{"compound": "MgBi", "space_group": "P-6m2", "system": "(11-20) surface, 9.1 Å film", "method": "PBE+D3(BJ)", "DOS within ~0.2 eV of E_F [states/eV per atom]": 0.345}
{"compound": "scheelite-type BiAsO4", "system": "(001) facet, 8.9 Å slab", "method": "RPBE", "ionisation energy [eV]": 7.2}
{"compound": "Ge1 N2 Zn1", "space_group": "P3m1, trigonal", "method": "DFT (r2SCAN)", "lattice constant a [Å]": 3.171, "lattice constant c [Å]": 5.298}
{"compound": "RhIrO4", "space_group": "Cmmm", "method": "DFT-LDA", "DOS within ~0.4 eV of E_F [states/eV per atom]": 0.467}